Relaxed structures from a DFT study of these cases:
- bulk polar (Pca21) Hf0.5Zr0.5O2; ordered alloy, stress-free
- bulk fcc Rh; stress-free
- a shorted capacitor of polar (Pca21) Hf0.5Zr0.5O2 (111) between Rh(111) electrodes; 6 cation planes thick, ordered alloy, fcc Rh strained to fit the film, abrupt single-domain model

They can include metastable forms, forms that only their symmetry keeps from distorting, and reference structures, such as a clean host or a free molecule. Many lattices were held, and may come from another functional. Learned potentials proposed many of the starting structures, and made any amorphous part.

A periodic stack of film and electrode (12 Hf, 47 O, 35 Rh and 12 Zr atoms), relaxed in r2SCAN+rVV10 with its third lattice vector free:
106
Lattice="-3.4862 6.227 0 -7.2698 0 0 1.5177 -2.6242 28.9388" pbc="T T T"
Hf -8.921 3.228 0.158
O -3.492 2.003 0.505
O -8.996 5.375 0.935
O -6.914 2.938 0.978
O -0.598 0.383 1.727
O -4.581 3.743 1.949
O -3.302 0.001 2.085
O -1.838 3.202 2.267
Hf -3.535 2.046 2.744
O -5.448 1.16 2.8
Zr -7.248 2.097 2.879
Zr -8.647 5.271 2.992
Hf -5.14 5.339 3.071
O -6.921 4.115 3.522
O -1.728 1.214 3.81
O -3.198 5.09 3.894
O -4.075 2.532 4.649
O -4.564 -0.385 4.978
O -6.799 2.131 5.082
O -5.329 5.32 5.216
O -8.937 3.311 5.701
Hf -6.99 4.147 5.738
Zr -3.478 4.216 5.831
Zr -1.392 1.169 5.884
Hf -5.129 1.243 6.035
O -6.927 0.01 6.429
O -3.184 1.052 6.829
O -5.193 3.319 6.792
O -7.58 4.684 7.633
O -8.026 1.768 7.867
O -2.968 4.297 8.064
O -5.301 1.149 8.214
Hf -7.046 0.081 8.632
O -5.148 5.417 8.558
Zr -3.44 0.117 8.801
Zr -4.827 3.297 8.884
Hf -8.582 3.381 8.941
O -3.088 2.144 9.385
O -6.645 3.144 9.768
O -7.526 0.549 10.53
O -4.22 3.938 10.782
O -2.991 0.112 10.92
O -8.783 3.468 11.05
O -5.121 1.32 11.468
Hf -3.178 2.199 11.569
Zr -6.932 2.25 11.705
Zr -4.806 -0.795 11.854
Hf -1.302 -0.719 11.954
O -6.53 4.257 12.369
O -1.44 1.407 12.614
O -6.63 -0.831 12.74
O -3.881 2.867 13.303
O -4.082 -0.116 13.713
O -6.522 2.224 13.838
O -1.477 -0.667 14.106
O -8.549 3.601 14.335
Hf -6.668 4.335 14.572
Zr -3.159 4.314 14.701
Zr -0.989 1.346 14.752
Hf -4.82 1.432 14.763
O -6.448 0.157 15.289
O -2.886 1.812 15.373
O -4.983 3.444 15.438
Rh -3.737 -1.205 17.319
Rh -5.794 0.538 17.293
Rh -1.106 -0.295 17.437
Rh -3.096 1.48 17.379
Rh -7.785 2.393 17.377
Rh -5.185 3.282 17.433
Rh -2.534 4.161 17.464
Rh -2.195 -1.475 19.546
Rh -4.221 0.316 19.478
Rh -6.236 2.071 19.518
Rh -3.627 2.967 19.542
Rh -6.822 -0.579 19.588
Rh -1.579 1.204 19.563
Rh -8.253 3.879 19.587
Rh -0.621 -1.749 21.713
Rh -5.283 -0.872 21.729
Rh -2.655 0.037 21.715
Rh -7.312 0.912 21.738
Rh -4.69 1.807 21.695
Rh -2.075 2.686 21.733
Rh -6.715 3.584 21.72
Rh -3.71 -1.143 23.828
Rh 0.937 -2.055 23.933
Rh -1.078 -0.242 23.917
Rh -5.772 0.61 23.881
Rh -3.127 1.536 23.889
Rh -7.79 2.422 23.927
Rh -5.171 3.291 23.876
Rh -2.161 -1.421 25.987
Rh -4.161 0.363 25.97
Rh -6.234 2.11 25.973
Rh -4.712 -2.247 26.081
Rh -6.827 -0.588 26.057
Rh -1.613 1.249 26.09
Rh -3.654 2.987 26.088
O -6.254 1.818 27.929
O 0.442 -1.025 28.09
O -4.098 -1.554 28.177
O -1.754 1.559 28.187
O -3.93 2.694 28.56
Zr -3.662 0.548 28.821
Hf -1.997 3.557 28.79
Zr -5.801 3.581 28.882
